{"compound": "cuprite cuprous oxide", "system": "Mo_{Cu}", "method": "r2SCAN", "distance from the Mo atom to its nearest neighbour, O (charge +1) [Å]": 1.74, "displacement of the Mo atom from the lattice site (charge +1) [Å]": 0.32, "distance from the Mo atom to its nearest neighbour, O (charge 0) [Å]": 1.75, "displacement of the Mo atom from the lattice site (charge 0) [Å]": 0.52, "distance from the Mo atom to its nearest neighbour, O (charge -1) [Å]": 1.75, "displacement of the Mo atom from the lattice site (charge -1) [Å]": 0.51}
{"compound": "ferroelectric lithium niobate", "space_group": "R3c", "system": "Mo_{Nb}", "method": "HSE06", "distance from the Mo atom to its nearest neighbour, O (charge +1) [Å]": 1.77, "displacement of the Mo atom from the lattice site (charge +1) [Å]": 0.01, "distance from the Mo atom to its nearest neighbour, O (charge 0) [Å]": 1.77, "displacement of the Mo atom from the lattice site (charge 0) [Å]": 0.06, "distance from the Mo atom to its nearest neighbour, O (charge -1) [Å]": 1.91, "displacement of the Mo atom from the lattice site (charge -1) [Å]": 0.11}
{"compound": "bixbyite indium oxide", "space_group": "Ia-3", "system": "Mo_{i}", "method": "HSE06", "remark": "this charge state isn't settled", "distance from the Mo atom to its nearest neighbour, O (charge +6) [Å]": 1.82, "distance from the Mo atom to its nearest neighbour, O (charge +5) [Å]": 1.83, "distance from the Mo atom to its nearest neighbour, O (charge +4) [Å]": 1.93, "distance from the Mo atom to its nearest neighbour, O (charge +3) [Å]": 2.09}
{"compound": "rhombohedral ordered PbZr0.5Ti0.5O3", "space_group": "R3m", "system": "Mo_{Zr}", "method": "DD-RSH-CAM", "distance from the Mo atom to its nearest neighbour, O (charge +2) [Å]": 1.76, "displacement of the Mo atom from the lattice site (charge +2) [Å]": 0.07, "distance from the Mo atom to its nearest neighbour, O (charge +1) [Å]": 1.73, "displacement of the Mo atom from the lattice site (charge +1) [Å]": 0.06, "distance from the Mo atom to its nearest neighbour, O (charge 0) [Å]": 1.89, "displacement of the Mo atom from the lattice site (charge 0) [Å]": 0.10}